{"formula": "α-Al2O3", "sg": "R-3c", "case": "Al-site As, in the q = 0 charge state", "xc": "DFT (r2SCAN)", "remark": "such values missed their lab check, which had only other elements", "initial-state Al 2p core-level shift ΔEB with respect to the perfect crystal for the atom at 2.8 Å from the defect centre [eV]": 0.08, "initial-state contribution to the Al 2p XPS binding-energy shift from the pristine crystal, averaged over 3 atoms 2.9 Å from the defect centre [eV]": 0.04, "initial-state contribution to the Al 2p XPS binding-energy shift from the pristine crystal, averaged over 2 atoms 3.2 Å from the defect centre [eV]": -0.04}
{"formula": "AlN", "case": "pair made of N-site S and a N-site vacancy, in the q = 0 charge state", "xc": "DFT (r2SCAN)", "remark": "such values missed their lab check, which had only other elements", "initial-state Al 2p core-level shift ΔEB with respect to the perfect crystal for the atom at 3.4 Å from the defect centre [eV]": -0.08, "initial-state Al 2p core-level shift ΔEB with respect to the perfect crystal for the atom at 3.5 Å from the defect centre [eV]": 0.12, "initial-state Al 2p core-level shift ΔEB with respect to the perfect crystal for the atom at 3.6 Å from the defect centre [eV]": 0.38}